Computed values

compound, system, method, remark, result
clean (0001) surface of ruthenium, "inhibitor layer of phenylphosphonic acid (bound by PhPO3H2 → PC6H6O3* + ½ H2), slab cell with a surface area of 1.57 nm²", rev-vdW-DF2//r2SCAN+rVV10, r2SCAN+rVV10 missed its lab check on layers' densities and losses, reaction energy per added molecule (from 0 to 0.6 per nm²) -3.95 eV; reaction energy per added molecule (from 0.6 to 1.3 per nm²) -3.84 eV; reaction energy per added molecule (from 1.3 to 1.9 per nm²) -3.79 eV; reaction energy per added molecule (from 1.9 to 2.5 per nm²) -0.92 eV
clean TiN(100) surface, "inhibitor layer of 1,2-ethanedithiol (bound by ethanedithiol → C2H5S2* + ½ H2), slab cell with a surface area of 1.78 nm²", rev-vdW-DF2//r2SCAN+rVV10, r2SCAN+rVV10 missed its lab check on layers' densities and losses; its electronic state is in doubt, reaction energy per added molecule (from 3.4 to 3.9 per nm²) -0.68 eV
amorphous Si3N4 with 4.3 NH2 and 4.3 NH per nm², "inhibitor layer of acetylacetone (enol) (bound by Hacac + NH2* → C5H7O2* + NH3), 1.16 nm² cell", r2SCAN+rVV10, this method missed its lab check on layers' densities and losses; one patch of a glass that a learned potential made; the slab has a lower form; this layer may not form, reaction energy per added molecule (from 0 to 0.9 per nm²) -0.43 eV; reaction energy per added molecule (from 0.9 to 1.7 per nm²) -0.32 eV; reaction energy per added molecule (from 1.7 to 2.6 per nm²) -0.39 eV; reaction energy per added molecule (from 2.6 to 3.4 per nm²) -0.05 eV; reaction energy per added molecule (from 3.4 to 4.3 per nm²) 1.88 eV
bare W(110), "inhibitor layer of trimethoxy(propyl)silane (bound by Si(nPr)(OMe)3 → SiC5H13O2* + CH2O* + ½ H2), 1.48 nm² cell", RPBE//r2SCAN+rVV10, r2SCAN+rVV10 missed its lab check on layers' densities and losses; its electronic state is in doubt, reaction energy per added molecule (from 1.3 to 2 per nm²) 2.10 eV; reaction energy per added molecule (from 2 to 2.7 per nm²) 4.05 eV